Computed values

crystal, case, method, remark, height gained by the departing fragment at t = 15.48 fs [angstrom], height gained by the departing fragment at t = 32.93 fs [angstrom], height gained by the departing fragment at t = 53.93 fs [angstrom], height gained by the departing fragment at t = 86.93 fs [angstrom], height gained by the departing fragment at t = 143.93 fs [angstrom], height gained by the departing fragment at t = 275.92 fs [angstrom]
clean amorphous HfO2 after replacing O with 2 Br at 2.5 nm⁻², "recoil ejection of Hf from the surface, kick along the outward normal to the Hf atom, which has 3 Hf-O and 4 Hf-Br bonds to the surface and lies 1.62 Å below the highest atom, 1.19 nm² cell at 0 K, one trajectory after a recoil of 12.24 eV, the departing fragment being the kicked atoms with any ligands that hung on them, less any that have broken away", r2SCAN molecular dynamics, "may be off, as the trajectory didn't conserve energy well; a learned potential made the glass", 0.54, 1.06, 1.52, 2.01, 2.50, 3.03